Crystal; System; Functional; Remark; Result
scission of surface-bound Mo(PF3)4 into surface-bound Mo(PF3)3 and PF3 on Mo(110); -; harmonic transition-state theory on optB88-vdW//rev-vdW-DF2; "the same calculation in rev-vdW-DF2 missed its lab check on barriers; an earlier saddle may be higher"; "log10 of the forward rate constant in s⁻¹ (200 °C) 9.0; log10 of the forward rate constant in s⁻¹ (300 °C) 9.6; log10 of the forward rate constant in s⁻¹ (400 °C) 10.1; log10 of the backward rate constant in s⁻¹ (300 °C, per site at unit coverages) 3.1"
the reaction SiHCl* → SiH* + Cl* on Ni(111); -; harmonic transition-state theory on optB88-vdW//rev-vdW-DF2; the same calculation in rev-vdW-DF2 missed its lab check on barriers; "log10 of the forward rate constant in s⁻¹ (200 °C) 10.8; log10 of the forward rate constant in s⁻¹ (300 °C) 11.1; log10 of the forward rate constant in s⁻¹ (400 °C) 11.3; log10 of the backward rate constant in s⁻¹ (300 °C, per site at unit coverages) 7.8"
Si(CH3)2(OC(CH3)(CHC(CH3)(O)))* → Si(CH3)(OC(CH3)(CHC(CH3)(O)))* + CH3* on the Ir(111) surface; -; harmonic transition-state theory on r²SCAN+rVV10//rev-vdW-DF2; the same calculation in rev-vdW-DF2 missed its lab check on barriers; "log10 of the forward rate constant in s⁻¹ (200 °C) 10.8; log10 of the forward rate constant in s⁻¹ (300 °C) 11.0; log10 of the forward rate constant in s⁻¹ (400 °C) 11.2; log10 of the backward rate constant in s⁻¹ (300 °C, per site at unit coverages) 6.2"
the reaction NH2N* → NH2* + N* on N/Ti-terminated TiN(100); -; harmonic transition-state theory on optB88-vdW//rev-vdW-DF2; the same calculation in rev-vdW-DF2 missed its lab check on barriers; "log10 of the forward rate constant in s⁻¹ (200 °C) 1.5; log10 of the forward rate constant in s⁻¹ (300 °C) 3.5; log10 of the forward rate constant in s⁻¹ (400 °C) 4.9; log10 of the backward rate constant in s⁻¹ (300 °C, per site at unit coverages) -0.7"
SiHN(CH3)2(ads) → N(CH3)2(ads) + SiH(ads) on TiSi(210) (Si termination, cell axes b < c < a); -; harmonic transition-state theory on optB88-vdW//rev-vdW-DF2; the same calculation in rev-vdW-DF2 missed its lab check on barriers; "log10 of the forward rate constant in s⁻¹ (200 °C) 4.0; log10 of the forward rate constant in s⁻¹ (300 °C) 5.7; log10 of the forward rate constant in s⁻¹ (400 °C) 7.0; log10 of the backward rate constant in s⁻¹ (300 °C, per site at unit coverages) 10.4"
dissociation of adsorbed WO2Br into adsorbed WOBr and O on W(110); -; harmonic transition-state theory on r²SCAN+rVV10//rev-vdW-DF2; the same calculation in rev-vdW-DF2 missed its lab check on barriers; "log10 of the forward rate constant in s⁻¹ (200 °C) 11.6; log10 of the forward rate constant in s⁻¹ (300 °C) 11.8; log10 of the forward rate constant in s⁻¹ (400 °C) 12.0; log10 of the backward rate constant in s⁻¹ (300 °C, per site at unit coverages) 3.3"
CH2CCH* → CH2C* + CH* on Ru/Si-terminated RuSi(110) with the CsCl structure; -; harmonic transition-state theory on RPBE//rev-vdW-DF2; -; "log10 of the forward rate constant in s⁻¹ (200 °C) 3.5; log10 of the forward rate constant in s⁻¹ (300 °C) 5.2; log10 of the forward rate constant in s⁻¹ (400 °C) 6.4; log10 of the backward rate constant in s⁻¹ (300 °C, per site at unit coverages) 5.8"
reaction Co(Cp)* + H* → Co* + CpH* on Si-terminated CoSi2(111); -; harmonic transition-state theory on RPBE//rev-vdW-DF2; "the saddle is only one stage's, and another may be higher; DFT didn't follow the whole path"; "log10 of the forward rate constant in s⁻¹ (200 °C, per site at unit coverages) -9.1; log10 of the forward rate constant in s⁻¹ (300 °C, per site at unit coverages) -5.3; log10 of the forward rate constant in s⁻¹ (400 °C, per site at unit coverages) -2.7; log10 of the backward rate constant in s⁻¹ (300 °C, per site at unit coverages) 7.6"
AlH3Cl(ads) → AlH3(ads) + Cl(ads) on RhAl(110) with mixed Al/Rh termination; -; harmonic transition-state theory on RPBE//rev-vdW-DF2; -; "log10 of the forward rate constant in s⁻¹ (200 °C) 6.7; log10 of the forward rate constant in s⁻¹ (300 °C) 7.8; log10 of the forward rate constant in s⁻¹ (400 °C) 8.6; log10 of the backward rate constant in s⁻¹ (300 °C, per site at unit coverages) 10.1"
the reaction Rh(acac)(CO)2* + O* → Rh(CO)2* + CH3C(O)2CHC(CH3)O* on Rh(111) precovered with 5.1 O per nm²; 1.57 nm² cell, acac: acetylacetonate; harmonic transition-state theory on optB88-vdW//rev-vdW-DF2; "the same calculation in rev-vdW-DF2 missed its lab check on clean surfaces' barriers; the barrier may be too low, as DFT didn't follow the whole path; DFT didn't follow the whole path; may be too fast, as any rise to the separated fragments isn't counted"; "log10 of the forward rate constant in s⁻¹ (200 °C, per site at unit coverages) -4.7; log10 of the forward rate constant in s⁻¹ (300 °C, per site at unit coverages) -1.6; log10 of the forward rate constant in s⁻¹ (400 °C, per site at unit coverages) 0.7"
the reaction SiH2SiH2* → 2 SiH2* on Mo/Si-terminated tetragonal MoSi2(110); -; harmonic transition-state theory on optB88-vdW//rev-vdW-DF2; the same calculation in rev-vdW-DF2 missed its lab check on barriers; "log10 of the forward rate constant in s⁻¹ (200 °C) 8.2; log10 of the forward rate constant in s⁻¹ (300 °C) 9.1; log10 of the forward rate constant in s⁻¹ (400 °C) 9.7; log10 of the backward rate constant in s⁻¹ (300 °C, per site at unit coverages) 6.9"
the reaction CH2C(CH2)CHO* → CH2C(CH2)CO* + H* on Ru(0001); -; harmonic transition-state theory on optB88-vdW//rev-vdW-DF2; the same calculation in rev-vdW-DF2 missed its lab check on barriers; "log10 of the forward rate constant in s⁻¹ (200 °C) 9.9; log10 of the forward rate constant in s⁻¹ (300 °C) 10.5; log10 of the forward rate constant in s⁻¹ (400 °C) 10.9; log10 of the backward rate constant in s⁻¹ (300 °C, per site at unit coverages) 8.5"
reaction Si2* → 2 Si* on Al-terminated Al3Ti(110); -; harmonic transition-state theory on optB88-vdW//rev-vdW-DF2; the same calculation in rev-vdW-DF2 missed its lab check on barriers; "log10 of the forward rate constant in s⁻¹ (200 °C) 10.2; log10 of the forward rate constant in s⁻¹ (300 °C) 10.7; log10 of the forward rate constant in s⁻¹ (400 °C) 11.0; log10 of the backward rate constant in s⁻¹ (300 °C, per site at unit coverages) 8.9"
reaction of adsorbed Ru(CH3)Cl3 with adsorbed H to form adsorbed RuCl3 and adsorbed CH4 on the Al-terminated (100) facet of RuAl; -; harmonic transition-state theory on RPBE//rev-vdW-DF2; -; "log10 of the forward rate constant in s⁻¹ (200 °C, per site at unit coverages) 5.7; log10 of the forward rate constant in s⁻¹ (300 °C, per site at unit coverages) 7.1; log10 of the forward rate constant in s⁻¹ (400 °C, per site at unit coverages) 8.1"
reaction Al(Cp)* → Al* + (Cp)* on Al/Sc-terminated Al3Sc(111); -; harmonic transition-state theory on r²SCAN+rVV10//rev-vdW-DF2; the same calculation in rev-vdW-DF2 missed its lab check on barriers; "log10 of the forward rate constant in s⁻¹ (200 °C) 7.2; log10 of the forward rate constant in s⁻¹ (300 °C) 8.0; log10 of the forward rate constant in s⁻¹ (400 °C) 8.6; log10 of the backward rate constant in s⁻¹ (300 °C, per site at unit coverages) 4.4; log10 of the reaction probability per collision from the gas (300 °C) 0.0"
the reaction SiCl3OC(CH3)(CHC(CH3)(O))* → SiCl2OC(CH3)(CHC(CH3)(O))* + Cl* on Si-terminated NiSi2(111); -; harmonic transition-state theory on RPBE//rev-vdW-DF2; a lower, chelated state may have been missed; "log10 of the forward rate constant in s⁻¹ (200 °C) -0.1; log10 of the forward rate constant in s⁻¹ (300 °C) 2.1; log10 of the forward rate constant in s⁻¹ (400 °C) 3.7"
the reaction Mo(HF)(NH)F5* → Mo(NH)F5* + HF* on Mo/N-terminated β-Mo2N(001); -; harmonic transition-state theory on optB88-vdW//rev-vdW-DF2; "the same calculation in rev-vdW-DF2 missed its lab check on barriers; a bond is so stretched that an adsorbate may be little more than its pieces; only an estimate, as no saddle converged"; "log10 of the forward rate constant in s⁻¹ (200 °C) 12.4; log10 of the forward rate constant in s⁻¹ (300 °C) 12.4; log10 of the forward rate constant in s⁻¹ (400 °C) 12.4"
Langmuir–Hinshelwood step Ti(C2H5)Br3* + H* → TiBr3* + C2H6* on the Al-terminated (110) face of γ-TiAl; -; harmonic transition-state theory on RPBE//rev-vdW-DF2; a much lower path may exist; "log10 of the forward rate constant in s⁻¹ (200 °C, per site at unit coverages) 1.8; log10 of the forward rate constant in s⁻¹ (300 °C, per site at unit coverages) 3.9; log10 of the forward rate constant in s⁻¹ (400 °C, per site at unit coverages) 5.3"
the reaction SiHCl3* → SiCl3* + H* on Ni/Si-terminated NiSi(111); -; harmonic transition-state theory on rev-vdW-DF2; this method missed its lab check on barriers; "log10 of the forward rate constant in s⁻¹ (200 °C) 8.9; log10 of the forward rate constant in s⁻¹ (300 °C) 9.4; log10 of the forward rate constant in s⁻¹ (400 °C) 9.8; log10 of the backward rate constant in s⁻¹ (300 °C, per site at unit coverages) -1.6; log10 of the reaction probability per collision from the gas (300 °C) -3.3"
the reaction Al(N(CH3)2)F* → Al(N(CH3)2)* + F* on Al/Co-terminated CoAl(110); -; harmonic transition-state theory on RPBE//rev-vdW-DF2; -; "log10 of the forward rate constant in s⁻¹ (200 °C) 5.6; log10 of the forward rate constant in s⁻¹ (300 °C) 7.1; log10 of the forward rate constant in s⁻¹ (400 °C) 8.1; log10 of the backward rate constant in s⁻¹ (300 °C, per site at unit coverages) 11.8"
reaction RhH* + H* → Rh* + H2* on Si-terminated MnP-type RhSi(011) (axes b < a < c); -; harmonic transition-state theory on RPBE//rev-vdW-DF2; "the saddle is only one stage's, and another may be higher; DFT didn't follow the whole path"; "log10 of the forward rate constant in s⁻¹ (200 °C, per site at unit coverages) 4.4; log10 of the forward rate constant in s⁻¹ (300 °C, per site at unit coverages) 6.1; log10 of the forward rate constant in s⁻¹ (400 °C, per site at unit coverages) 7.2; log10 of the backward rate constant in s⁻¹ (300 °C, per site at unit coverages) 7.6"
HCHO(ads) → HCO(ads) + H(ads) on IrAl(110) with mixed Al/Ir termination; -; harmonic transition-state theory on optB88-vdW//rev-vdW-DF2; the same calculation in rev-vdW-DF2 missed its lab check on barriers; "log10 of the forward rate constant in s⁻¹ (200 °C) 8.0; log10 of the forward rate constant in s⁻¹ (300 °C) 8.9; log10 of the forward rate constant in s⁻¹ (400 °C) 9.6; log10 of the backward rate constant in s⁻¹ (300 °C, per site at unit coverages) 2.4; log10 of the reaction probability per collision from the gas (300 °C) 0.0"
CNH2* → NH2* + C* on Hf/N-terminated HfN(100); -; harmonic transition-state theory on rev-vdW-DF2; "this method missed its lab check on barriers; the program warned about an electronic state"; "log10 of the forward rate constant in s⁻¹ (200 °C) 8.3; log10 of the forward rate constant in s⁻¹ (300 °C) 9.2; log10 of the forward rate constant in s⁻¹ (400 °C) 9.8; log10 of the backward rate constant in s⁻¹ (300 °C, per site at unit coverages) 1.1"
the reaction tmm* → CH2C(CH)CH2* + H* on Al-terminated θ-CuAl2(001); tmm: trimethylenemethane; harmonic transition-state theory on rev-vdW-DF2; "this method missed its lab check on barriers; the surface itself rearranges"; "log10 of the forward rate constant in s⁻¹ (200 °C) -5.1; log10 of the forward rate constant in s⁻¹ (300 °C) -1.9; log10 of the forward rate constant in s⁻¹ (400 °C) 0.4; log10 of the backward rate constant in s⁻¹ (300 °C, per site at unit coverages) 3.5"